First-principles data

Compound, System, Theory, Remark, Product desorption energy [eV]
α-quartz SiO2(10-10) with 7.6 vicinal silanols per nm², "etch step (*O)3SiF + HF(g) + H2O(g) → (*O)2SiF2 + *OH + H2O(g) (HF breaking the Si-O back bond, with H2O as the proton's relay), 1.31 nm² cell", r²SCAN+rVV10, not checked against measurements; a better way to the gas may need less; the reference surface relaxed to a lower form, 0.55